Calculated properties

ZnSiP2 (space group Pca21), temperature: 300, carriers: electrons, doping: 19 | r²SCAN's bands with HSE06's correction to the gap (without spin-orbit coupling) | theoretical band gap of the bands used 2.17 eV
AgAuSc2O4 (space group P2/m), temperature: 300, carriers: holes, doping: 19 | r²SCAN's bands with HSE06's correction to the gap (without spin-orbit coupling) | theoretical band gap of the bands used 3.15 eV